formula  space group  system  theory  remark  result
clean GaN(10-10)  -  B atom (in B2H6; bonded to 3 H, and to N of the surface) of reacted B2H6 (rearranged), adsorbed at a surface density of 1.01 × 10¹⁴ per cm²  PBEsol ΔSCF on r²SCAN+rVV10 geometries  not checked against measurements; other products may be lower  ΔBE(B 1s) vs. B bonded to 4 H and B in B2H6(g) -2.27 eV
zinc-blende GaAs  F-43m  Te replacing As next to B replacing Ga (Te_{As}–B_{Ga}), charge +1, atom: B with 3 As at 2.15 Å and 1 Te at 2.39 Å, part of the defect  HSE06 ΔSCF on r²SCAN geometries  such values missed their lab check, which had only other elements; one k-point can split like atoms by about 0.3 eV  B 1s core-level shift with respect to B_Ga in the 0 charge state 0.48 eV
fluorinated m-HfO2(001) with 7.6 bridging F/nm²  -  B atom (in B2H6; bonded to 3 H, and to O of the surface) of reacted B2H6 (rearranged), adsorbed at a surface density of 0.95 × 10¹⁴ per cm²  PBEsol ΔSCF on r²SCAN+rVV10 geometries  not checked against measurements; one of several forms of this termination; the surface is metastable, as it has a lower form; other products may be lower  ΔBE(B 1s) vs. B bonded to 4 H and B in B2H6(g) -1.54 eV
4H-SiC  P63mc  S replacing C next to B replacing C (S_{C}–B_{C}), 4H polytype, charge -1, on the C site with 4 Si at 1.88 to 1.90 Å and the C site with 4 Si at 1.89 Å, atom: B with 4 Si at 1.87 to 1.92 Å, part of the defect  r²SCAN ΔSCF  such values missed their lab check, which had only other elements  B 1s core-level shift with respect to B_Si in the -1 charge state -3.63 eV; initial-state B 1s binding-energy shift with respect to the B_Si defect with charge -1 -3.39 eV; final-state contribution to the B 1s core-level shift relative to B on the Si site in charge state -1 -0.24 eV